Simulation summary

When $\mathrm{Cu_{i}}$ in orthorhombic Nd$_3$SbTe$_2$ (space group Immm) is calculated with r2SCAN+rVV10 (remark: 4f moments left out), the binding energy of an extra copper atom to the host lattice is -1.14 eV, the ΔV$_{rel}$(Cu_i) is 7.6 Å³ and the Cu-induced change in net cell magnetic moment (one atom added) is 0.00 Bohr magnetons.

We ran r²SCAN on interstitial Cu in La3Ni2Cu3 (space group Cmcm) and found that its binding energy of an extra copper atom to the host lattice is -0.58 eV, its ΔV$_{rel}$(Cu_i) is 13.4 Å³ and its Cu-induced change in net cell magnetic moment (one atom added) is 0.00 Bohr magnetons.

We ran r²SCAN on $\mathrm{Cu_{i}}$ in orthorhombic Zr$_4$CuN$_2$ (space group Cmcm) and found that its binding energy of an extra copper atom to the host lattice is -3.17 eV, its ΔV$_{rel}$(Cu_i) is 14.3 Å³ and its Cu-induced change in net cell magnetic moment (one atom added) is 0.00 Bohr magnetons.

When interstitial Cu in CoNi2 (space group Immm) is calculated with r²SCAN (remark: with one Ni atom pushed out of its site, with the framework broken), the binding energy of an extra copper atom to the host lattice is -4.49 eV.

We ran r²SCAN on $\mathrm{Cu_{i}}$ in trigonal Mn$_2$Fe(CN)$_6$ (space group P$\bar{3}$1m) and found that its binding energy of an extra copper atom to the host lattice is -2.17 eV, its ΔV$_{rel}$(Cu_i) is 7.9 Å³ and its Cu-induced change in net cell magnetic moment (one atom added) is 1 Bohr magnetons.

We ran r²SCAN on $\mathrm{Cu_{i}}$ in ε-Ag$_3$Sn and found that its binding energy of an extra copper atom to the host lattice is -1.52 eV, its ΔV$_{rel}$(Cu_i) is 22.7 Å³ and its Cu-induced change in net cell magnetic moment (one atom added) is 0.00 Bohr magnetons.

When interstitial Cu in Sr2TmInSe5 (space group Cmc21) is calculated with r2SCAN+rVV10 (remark: 4f moments left out), the binding energy of an extra copper atom to the host lattice is -1.76 eV, the ΔV$_{rel}$(Cu_i) is 15.7 Å³ and the Cu-induced change in net cell magnetic moment (one atom added) is 0.00 Bohr magnetons.

We ran r2SCAN+U on $\mathrm{Cu_{i}}$ in trigonal BaLa$_8$CoSi$_6$O$_{26}$ (space group P3) (remark: with the framework broken) and found that its binding energy of an extra copper atom to the host lattice is -2.16 eV.

When interstitial Cu in KNdO2 (space group R-3m) is calculated with r²SCAN (remark: in a cell of 12 atoms), the binding energy of an extra copper atom to the host lattice is -3.49 eV and the ΔV$_{rel}$(Cu_i) is 19.7 Å³.

When $\mathrm{Cu_{i}}$ in tetragonal Pd$_5$Cd$_2$Tl (space group I4/mmm) is calculated with r²SCAN, the binding energy of an extra copper atom to the host lattice is -2.35 eV, the ΔV$_{rel}$(Cu_i) is 22.3 Å³ and the Cu-induced change in net cell magnetic moment (one atom added) is 0.00 Bohr magnetons.

When $\mathrm{Cu_{i}}$ in orthorhombic Ba$_2$Sc$_2$O$_5$ (space group Pbam) is calculated with r²SCAN, the binding energy of an extra copper atom to the host lattice is -2.85 eV, the ΔV$_{rel}$(Cu_i) is 11.6 Å³ and the Cu-induced change in net cell magnetic moment (one atom added) is 1 Bohr magnetons.

We ran r²SCAN on $\mathrm{Cu_{i}}$ in hexagonal NdPdP (space group P6$_3$/mmc) (remark: 4f moments left out) and found that its binding energy of an extra copper atom to the host lattice is -1.83 eV, its ΔV$_{rel}$(Cu_i) is 14.5 Å³ and its Cu-induced change in net cell magnetic moment (one atom added) is 0.00 Bohr magnetons.

We ran r2SCAN+rVV10 on $\mathrm{Cu_{i}}$ in tetragonal Hg$_4$BeSe$_5$ (space group I$\bar{4}$) (remark: may include the filling of a band) and found that its binding energy of an extra copper atom to the host lattice is -1.23 eV.

We ran r²SCAN on $\mathrm{Cu_{i}}$ in orthorhombic MgSnN$_2$ (space group Pna2$_1$) (remark: may include the filling of a band) and found that its binding energy of an extra copper atom to the host lattice is -3.43 eV.

We ran r²SCAN on $\mathrm{Cu_{i}}$ in monoclinic Sc$_2$Ti$_2$N$_3$ (space group C2/m) and found that its binding energy of an extra copper atom to the host lattice is -2.62 eV, its ΔV$_{rel}$(Cu_i) is 10.9 Å³ and its Cu-induced change in net cell magnetic moment (one atom added) is 0.00 Bohr magnetons.

When $\mathrm{Cu_{i}}$ in tetragonal MgIn$_2$GeN$_4$ (space group I$\bar{4}$2m) is calculated with r²SCAN (remark: may include the filling of a band), the binding energy of an extra copper atom to the host lattice is -3.27 eV.

When interstitial Cu in beta-CdP2 (space group P43212) is calculated with r²SCAN (remark: may include the filling of a band), the binding energy of an extra copper atom to the host lattice is -1.95 eV.

We ran r2SCAN+rVV10 on $\mathrm{Cu_{i}}$ in wurtzite InP (remark: may include the filling of a band) and found that its binding energy of an extra copper atom to the host lattice is -1.98 eV.

We ran r²SCAN on $\mathrm{Cu_{i}}$ in rhombohedral PtSi$_{64}$ (space group R$\bar{3}$m) (remark: may include the filling of a band) and found that its binding energy of an extra copper atom to the host lattice is -1.22 eV.